With AM05, we obtain for Mg9Si5 in P63/m (remark: doubtful: it includes the strain energy of another functional's geometry) a formation energy per atom of -0.11 eV/atom.

With HSE06, we obtain for NbRu3Ni2Al4(010) surface in Amm2 (film thickness 8.4 Å) an electron work function of 4.88 eV.

Calculations on Sc3Ag2Ga4(110) surface in C2/m (film thickness 11.8 Å) with HISS (remark: doubtful: it includes the strain energy of another functional's geometry) yield a surface energy per unit area of 1.24 J m-2.

Calculations on antimony replacing germanium in BaAuGe in P2_13 (1 in every 8 substituted) with LDA yield a density of states N(E) averaged over approximately EF ± 0.4 eV of 0.478 states/eV per atom.

With MACE-MPA-0 (machine-learned potential), we obtain for magnesium replacing titanium in TiWMn4 in F-43m (1 in every 4 substituted) a ΔE_sub of 1.39 eV.

Calculations on the (100) surface of Ti2RuB2 in P4/mbm (8.7 Å film) with PBEsol yield a theoretical electronic band gap of 0.00 eV.

Calculations on ScHfTi2Sb2(100) surface in I4mm (film thickness 7.9 Å) with PBEsol yield a surface energy per unit area of 1.73 J m-2.

With HSE06, we obtain for tin replacing tantalum in TaNb2MoC2 in P3m1 (1 in every 4 substituted) a ΔE_sub of 3.36 eV.

With r2SCAN, we obtain for chlorine replacing selenium (site 2 of 4) in KAsSe2 in Cc (1 in every 16 substituted) a net spin magnetisation per cell of 1.002 μB and a largest local magnetic moment (spin contribution) of 0.312 μB.

Calculations on a neutral Si vacancy (site 3 of 6) in SnSi6 in C2/m (42-atom cell, Sn-rich) with vdW-DF-cx (remark: doubtful: it includes the strain energy of another functional's geometry) yield an E_form of 1.64 eV.

With PBEsol, we obtain for the (010) surface of CdZnS2 in Pmc21 (13.8 Å film) an ionization energy of 5.85 eV.

Calculations on a neutral S vacancy (next to 4 Hg) in Hg3Zn3S2Se4 in P3m1 (48-atom cell, from the pure elements) with PBEsol yield an E_form of 1.28 eV.

With r2SCAN+rVV10, we obtain for manganese replacing copper in Mg6LaCu2 in P4/mmm (12.5% Mn doping) a net spin magnetisation per cell of 3.51 μB and a largest local magnetic moment (spin contribution) of 4.040 μB.

Calculations on a 2D slab of Y2CI2 in P-3m1 (thickness 1 layer) with HSE12s+SOC yield a theoretical electronic band gap of 0.91 eV.

With PET-OMat-S (machine-learned potential), we obtain for Fe4Pd4Ni5 in I4/m a minimum optical phonon frequency ω_min at the Γ point (imaginary modes negative) of 95.67 cm-1.

With r2SCAN, we obtain for magnesium replacing titanium in Ti2Pd2InGa in P-6m2 (1 in every 12 substituted) (remark: doubtful) a ΔE_sub of 0.29 eV.